1. Nb3Mn8Ru (P3m1): r2SCAN meta-GGA Nb 4d electron count per atom (filled states) 4.4, centroid of the occupied Nb 4d PDOS (E_F = 0) -2.09 eV, Mn 3d electron count per atom (filled states) 5.7, centroid of the occupied Mn 3d PDOS (E_F = 0) -2.96 eV, Ru 4d electron count per atom (filled states) 7.4, centroid of the occupied Ru 4d PDOS (E_F = 0) -2.35 eV